Simulation summary

We ran r2SCAN on RbLiWO₄ in I-4 and found that its calculated band gap E_g is 5.53 eV.